First-principles data

r²SCAN predicts that As on Mg's site in MgZn7Se8 (F-43m) (an ordered alloy) has a shortest As–Se bond length, q = +2 of 2.50 Å, an As off-site displacement, q = +2 of 0.01 Å, a shortest As–Se bond length, q = +1 of 2.56 Å, an As off-site displacement, q = +1 of 0.06 Å, a shortest As–Se bond length, q = 0 of 2.59 Å and an As off-site displacement, q = 0 of 0.78 Å.

r2SCAN+rVV10 predicts that an As-on-Pb substitution in B1 PbSe has a shortest As–Se bond length, q = +1 of 2.47 Å and an As off-site displacement, q = +1 of 0.44 Å.